DFT results

At the r2SCAN+U shifted to the HSE06 gap level, monoclinic Ra2LaMoO6 (C2/m) shows a computed absorption onset relative to the band gap of 1.82 eV, an energy at which direct absorption first reaches 10 per micrometre of 3.11 eV, an α at 589 nm (direct transitions only) of 0.25 per μm and a η_max of an ideal 0.5 μm thick solar cell (direct transitions only) of 8.0 %.
According to r2SCAN shifted to the HSE06 gap+SOC, BaUHfS6 (P-31c) has a computed absorption onset relative to the band gap of 0.17 eV, an energy at which direct absorption first reaches 10 per micrometre of 2.73 eV, an α at 589 nm (direct transitions only) of 0.32 per μm and a η_max of an ideal 0.5 μm thick solar cell (direct transitions only) of 17.8 %.
According to r2SCAN shifted to the HSE06 gap, monoclinic Sr2Ag(AsO4)2 (C2/m) has a computed absorption onset relative to the band gap of 0.14 eV, an energy at which direct absorption first reaches 10 per micrometre of 2.36 eV, an α at 589 nm (direct transitions only) of 0.00 per μm and a η_max of an ideal 0.5 μm thick solar cell (direct transitions only) of 6.7 %.
According to r2SCAN shifted to the HSE06 gap, trigonal NaPtNpO6 (P-31c) has a computed absorption onset relative to the band gap of 0.29 eV, an energy at which direct absorption first reaches 10 per micrometre of 3.05 eV, an α at 589 nm (direct transitions only) of 0.00 per μm and a η_max of an ideal 0.5 μm thick solar cell (direct transitions only) of 12.7 %.